Computed values

Formula	Case	Functional	Remark	Result
α-cristobalite SiO2(101) with 4.9 single silanols per nm²	reaction O-GaEt2* + N2O → O-GaEt(OEt)* + N2 (oxidant's insertion; following O-H* + GaEt3 → O-GaEt2* + C2H6; the grafted Ga is bonded to one O and one OH of the surface), 1.63 nm² cell	transition-state theory on HSE06-D3(BJ)//r²SCAN+rVV10	not checked against measurements	log10 of the barrier-crossing rate in s⁻¹ per vacant site from the gas phase at 100 °C and 1 Torr -22.2; log10 of the barrier-crossing rate in s⁻¹ per vacant site from the gas phase at 200 °C and 1 Torr -16.8; log10 of the barrier-crossing rate in s⁻¹ per vacant site from the gas phase at 300 °C and 1 Torr -13.2; log10 of the barrier-crossing rate in s⁻¹ per vacant site from the gas phase at 400 °C and 1 Torr -10.7; lg(k/s⁻¹) for passage over the barrier from the adsorbed state at 100 °C -15.5; lg(k/s⁻¹) for passage over the barrier from the adsorbed state at 200 °C -9.6
Si(110), with one F on each top Si atom	etch step Cl2(g) → Cl (on a further Si and its neighbour Si) + Cl (on the site's own Si), with the surface's Si-Si parted (the first reaction of Cl2 near the Si-Si chain bond of (*Si)(*SiF)2SiF), 1.25 nm² cell	transition-state theory on RPBE//r²SCAN+rVV10	r2SCAN+rVV10 missed its lab check on barriers; a higher saddle may lie on the way; another bond may react more easily	log₁₀ of the barrier-crossing rate (s⁻¹ per free site) from the gas phase at 25 °C and 1 Torr -20.3; log₁₀ of the barrier-crossing rate (s⁻¹ per free site) from the gas phase at 250 °C and 1 Torr -10.7; log₁₀ of the barrier-crossing rate (s⁻¹ per free site) from the gas phase at 600 °C and 1 Torr -5.4
slab of Ge(100)-(2×1) with one OH and one H bonded to every dimer, OH lining one side of the row and H the other	etch step (*Ge)2(*GeH)Ge(OH) + HCl(g) → (*Ge)2GeCl(OH) + *GeH2 (HCl breaking the Ge-Ge dimer bond), at the Ge that starts bonded to O at 1.80, Ge at 2.44, Ge at 2.45 and Ge at 2.51 Å, whose 2.51 Å bond breaks, 1.28 nm² cell	transition-state theory on r²SCAN+rVV10	this method missed its lab check on barriers; a higher saddle may lie on the way; a lower path may exist	log₁₀ of the barrier-crossing rate (s⁻¹ per free site) from the gas phase at 250 °C and 1 Torr -5.2; log₁₀ of the barrier-crossing rate (s⁻¹ per free site) from the gas phase at 600 °C and 1 Torr -1.9